Calculated properties

- Au₄Ga₂Sn in R3̄m, rhombohedral: r2SCAN closest Au–Ga contact distance 2.55 Å, closest Au–Sn contact distance 2.85 Å
- MnIr6Al5 in Cmmm: r2SCAN average QTAIM charge of Mn 0.97 e, average QTAIM charge of Ir -2.05 e, average QTAIM charge of Al 2.27 e
- Ba₂HBr₂F in P4̄m2, tetragonal: r2SCAN+SOC spin-splitting energy ΔE (VB) 0.00 meV, spin splitting ΔCB 0.00 meV
- C₈H₈F₆N₂O₄S₂ in Cc, monoclinic: r2SCAN+rVV10 formation energy from the elements -0.70 eV atom⁻¹
- PbScInBr₆ in P312, trigonal: r2SCAN+rVV10 volume 34.9 Å³ per atom
- Zr₅Cu₄Zn in P4/mmm, tetragonal: r2SCAN C_abs/V of a small sphere in water (400–700 nm) 19 μm²/μm³, C_abs/V of a small sphere in water (700–1350 nm) 6.0 μm²/μm³
- ZrNb₂Ru₅B₂ in Cmmm, orthorhombic: r2SCAN volume 13.5 Å³ per atom
- Sc₅Ag₂ in Ibam, orthorhombic: r2SCAN volume 22.3 Å³ per atom
- Mg2In2SeS4 in P-3m1: r2SCAN+rVV10 per-atom electron population of the occupied In(5s) states 0.9, centre of gravity of the occupied In 5s states with respect to the top of the valence band -7.15 eV, per-atom electron population of the occupied In(5p) states 1.5, per-atom electron population of the occupied Se(4p) states 5.4, centre of gravity of the occupied Se 4p states with respect to the top of the valence band -1.74 eV, per-atom electron population of the occupied S(3p) states 4.8
- Na₄LaY₃Te₈ in R3̄m, rhombohedral: r2SCAN+rVV10 per-atom electron population of the occupied Te(5p) states 4.8, centre of gravity of the occupied Te 5p states with respect to the top of the valence band -1.69 eV
- Fr₂LiCmI₆ in Fm3̄m, cubic: HSE06 computed smallest direct gap 4.05 eV, computed Eg^SOC 3.69 eV
- TlW₂MoO₈ in P3̄m1, trigonal: r2SCAN+U size of the spin moment per molybdenum atom with spin-orbit interaction included 1.69 μ_B
- MgNi₆As₃P in P6̄m2, hexagonal: r2SCAN magnitude of the As quadrupole coupling constant 28.1 MHz, highest NQR transition frequency for As 16.1 MHz, Vzz(P) -0.81 ×10²¹ V/m², asymmetry parameter of the electric field gradient at P 0.00
- Ba₃YAs₃ in P2₁/c, monoclinic: r2SCAN+rVV10 a-axis hole effective mass 1.8 mₑ, hole effective mass along the b axis 3.1 mₑ, hole effective mass mh* normal to the (001) plane 7.4 mₑ
- Bi4MgO8 in P-1: HSE06 computed smallest direct gap 1.86 eV, computed Eg^SOC 1.68 eV, computed minimum direct band gap with spin-orbit coupling 1.83 eV
- RbNa3Ca4Cl12 in Im-3: r2SCAN+rVV10 energy offset between the first and second valence bands 0.00 eV